formula, space group, case, functional, remark, result
sapphire (Al₂O₃), -, "aluminum-site beryllium, orientationally averaged, 1×10²⁰ cm⁻³ defects in the +3 charge state, Be displaced from the lattice site on relaxation, without phonon–carrier scattering", PBEsol (partly with r2SCAN force constants) + T-matrix and Boltzmann transport, the same calculation in r2SCAN missed its lab check on dopants that give free carriers; the defect's scattering is probably a little low, lattice thermal conductivity κL at 300 K including only the force-constant perturbation of the defect 26.2 W m⁻¹ K⁻¹
zinc blende GeSi, F4̄3m, "silicon-site zinc, ordered host, 1×10²⁰ defects per cm³ in charge state -2, excluding free-carrier scattering", r2SCAN + T-matrix and Boltzmann transport, "this method missed its lab check on dopants that give free carriers; the real, disordered material conducts heat much less well", "κL (300 K, boundary MFP 20 nm) 7.95 W m⁻¹ K⁻¹; κL (300 K, boundary MFP 100 nm) 16.7 W m⁻¹ K⁻¹; κL (300 K, boundary MFP 1000 nm) 32.4 W m⁻¹ K⁻¹"
4H-SiC, P63mc, "Ru on C's site, 4H polytype, quasi-cubic (k) C site, neutral, averaged over directions", r2SCAN + T-matrix and Boltzmann transport, this method missed its lab check, "300 K lattice thermal conductivity at a defect density of 1E17 cm-3 424 W m⁻¹ K⁻¹; lattice thermal conductivity at 300 K for a defect concentration of 1 × 10¹⁸ cm⁻³ 405 W m⁻¹ K⁻¹; lattice thermal conductivity κl (300 K, 1e19 defects/cm³) 326 W m⁻¹ K⁻¹; lattice thermal conductivity at 300 K for a defect concentration of 1 × 10²⁰ cm⁻³ 157 W m⁻¹ K⁻¹"
cubic In₂O₃, -, "indium-site cobalt, In site with S₆ symmetry, neutral charge state, defect concentration 1 × 10²⁰ cm⁻³", r2SCAN + T-matrix and Boltzmann transport, this method missed its lab check, "κL (300 K, boundary MFP 20 nm) 3.62 W m⁻¹ K⁻¹; κL (300 K, boundary MFP 100 nm) 6.05 W m⁻¹ K⁻¹; κL (300 K, boundary MFP 1000 nm) 10.2 W m⁻¹ K⁻¹"
zinc blende BP, -, "boron-site tungsten, q = +1, 2S = 2, no scattering by free electrons or holes", PBEsol (partly with r2SCAN force constants) + T-matrix and Boltzmann transport, "the same calculation in r2SCAN missed its lab check on dopants that give free carriers; leaves out scattering by the defect's spin or reorientation; rough, as it's largely extrapolated to long waves; from a small supercell, whose images affect the defect strongly", phononic thermal conductivity at 300 K with 1 × 10²¹ defects per cubic centimetre 25.7 W m⁻¹ K⁻¹
C, Fd3̄m, "vanadium substitutional, 1×10²⁰ cm⁻³ defects in the +1 charge state, V displaced from the lattice site on relaxation, without phonon–carrier scattering", PBEsol (partly with r2SCAN force constants) + T-matrix and Boltzmann transport, "the same calculation in r2SCAN missed its lab check on dopants that give free carriers; from a small supercell, whose images affect the defect strongly", "κL (300 K, boundary MFP 20 nm) 60.2 W m⁻¹ K⁻¹; κL (300 K, boundary MFP 100 nm) 148 W m⁻¹ K⁻¹; κL (300 K, boundary MFP 1000 nm) 274 W m⁻¹ K⁻¹"
rutile SnO2, P42/mnm, "N on O's site, neutral, 1 unpaired electron, 1e20 defects/cm³, averaged over directions", HSE06 (partly with r2SCAN force constants) + T-matrix and Boltzmann transport, the same calculation in r2SCAN missed its lab check; leaves out scattering by the defect's spin or reorientation, "κL (300 K, boundary MFP 20 nm) 12.1 W m⁻¹ K⁻¹; κL (300 K, boundary MFP 100 nm) 23.4 W m⁻¹ K⁻¹; κL (300 K, boundary MFP 1000 nm) 37.1 W m⁻¹ K⁻¹"
wurtzite GaN, P63mc, "Hg on Ga's site, charge -1, no free-carrier scattering, 1e20 defects/cm³, averaged over directions", PBEsol (partly with r2SCAN force constants) + T-matrix and Boltzmann transport, "the same calculation in r2SCAN missed its lab check on dopants that give free carriers; from a small supercell, whose images affect the defect strongly", lattice thermal conductivity κL at 300 K in the mass-only approximation for defect scattering 103 W m⁻¹ K⁻¹
ZnInGaO₄, R3m, "gallium-site antimony, ordered structural model, uncharged defect, orientation-averaged", r2SCAN + T-matrix and Boltzmann transport, "this method missed its lab check; the real, disordered material conducts heat much less well; rough, as an atom is too loosely held to be harmonic", "300 K lattice thermal conductivity at a defect density of 1E17 cm-3 24.7 W m⁻¹ K⁻¹; lattice thermal conductivity at 300 K for a defect concentration of 1 × 10¹⁸ cm⁻³ 23.9 W m⁻¹ K⁻¹; lattice thermal conductivity κl (300 K, 1e19 defects/cm³) 21.2 W m⁻¹ K⁻¹; lattice thermal conductivity at 300 K for a defect concentration of 1 × 10²⁰ cm⁻³ 14.3 W m⁻¹ K⁻¹; phononic thermal conductivity at 300 K with 1 × 10²¹ defects per cubic centimetre 6.12 W m⁻¹ K⁻¹"
diamond-cubic Ge, Fd-3m, "B on Ge's site, charge -1, no free-carrier scattering, 1e20 defects/cm³", PBEsol (partly with r2SCAN force constants) + T-matrix and Boltzmann transport, "the same calculation in r2SCAN missed its lab check on dopants that give free carriers; from a small supercell, whose images affect the defect strongly; the host's gap nearly or wholly closes in this functional", lattice thermal conductivity κL at 300 K in the mass-only approximation for defect scattering 43.9 W m⁻¹ K⁻¹; lattice thermal conductivity κL at 300 K including only the force-constant perturbation of the defect 44.0 W m⁻¹ K⁻¹
zinc blende AlAs, F4̄3m, "copper at an interstitial site, [defect] = 1×10²⁰ cm⁻³, q = +1, ignoring scattering from mobile carriers", r2SCAN + T-matrix and Boltzmann transport, this method missed its lab check on dopants that give free carriers; the defect's scattering is probably a little low, phonon thermal conductivity at 300 K including only the defect's force-constant perturbation and not its mass 53.4 W m⁻¹ K⁻¹
zinc-blende InP, F-43m, "Al on In's site, neutral", HSE06 (partly with r2SCAN force constants) + T-matrix and Boltzmann transport, the same calculation in r2SCAN missed its lab check, "300 K lattice thermal conductivity at a defect density of 1E17 cm-3 71.6 W m⁻¹ K⁻¹; lattice thermal conductivity at 300 K for a defect concentration of 1 × 10¹⁸ cm⁻³ 70.5 W m⁻¹ K⁻¹; lattice thermal conductivity κl (300 K, 1e19 defects/cm³) 62.9 W m⁻¹ K⁻¹; lattice thermal conductivity at 300 K for a defect concentration of 1 × 10²⁰ cm⁻³ 37.3 W m⁻¹ K⁻¹; phononic thermal conductivity at 300 K with 1 × 10²¹ defects per cubic centimetre 14.9 W m⁻¹ K⁻¹"
beta-Ga2O3, C2/m, "Sb on Ga's site, octahedral Ga site, charge +2, no free-carrier scattering, 1e20 defects/cm³, axes b < c < a", r2SCAN + T-matrix and Boltzmann transport, this method missed its lab check on dopants that give free carriers; the defect's scattering is probably a little low, "κL along a at 300 K 13.1 W m⁻¹ K⁻¹; lattice contribution to the thermal conductivity along [010] at 300 K 20.7 W m⁻¹ K⁻¹; κph (⊥ ab, T = 300 K) 17.0 W m⁻¹ K⁻¹"
wurtzite AlN, P6₃mc, "aluminum-site erbium, defect charge q = 0, orientation-averaged", r2SCAN + T-matrix and Boltzmann transport, this method missed its lab check, "300 K lattice thermal conductivity at a defect density of 1E17 cm-3 340 W m⁻¹ K⁻¹; lattice thermal conductivity at 300 K for a defect concentration of 1 × 10¹⁸ cm⁻³ 316 W m⁻¹ K⁻¹; lattice thermal conductivity κl (300 K, 1e19 defects/cm³) 245 W m⁻¹ K⁻¹; lattice thermal conductivity at 300 K for a defect concentration of 1 × 10²⁰ cm⁻³ 115 W m⁻¹ K⁻¹; phononic thermal conductivity at 300 K with 1 × 10²¹ defects per cubic centimetre 30.0 W m⁻¹ K⁻¹"
ZB GaAs, -, "arsenic-site oxygen, [defect] = 1×10²⁰ cm⁻³, q = +1, ignoring scattering from mobile carriers", HSE06 (partly with r2SCAN force constants) + T-matrix and Boltzmann transport, the same calculation in r2SCAN missed its lab check on dopants that give free carriers; the defect's scattering is probably a little low, lattice thermal conductivity κL at 300 K including only the force-constant perturbation of the defect 22.4 W m⁻¹ K⁻¹
monoclinic ZrO₂, -, "zirconium-site aluminum, q = -1, without phonon-carrier scattering, orientational average", HSE06 (partly with r2SCAN force constants) + T-matrix and Boltzmann transport, the same calculation in r2SCAN missed its lab check on dopants that give free carriers; the defect's scattering is probably a little low; the host's anharmonic force constants fit less well than usual, "300 K lattice thermal conductivity at a defect density of 1E17 cm-3 11.1 W m⁻¹ K⁻¹; lattice thermal conductivity at 300 K for a defect concentration of 1 × 10¹⁸ cm⁻³ 11.1 W m⁻¹ K⁻¹; lattice thermal conductivity κl (300 K, 1e19 defects/cm³) 10.9 W m⁻¹ K⁻¹; lattice thermal conductivity at 300 K for a defect concentration of 1 × 10²⁰ cm⁻³ 9.70 W m⁻¹ K⁻¹; phononic thermal conductivity at 300 K with 1 × 10²¹ defects per cubic centimetre 5.96 W m⁻¹ K⁻¹"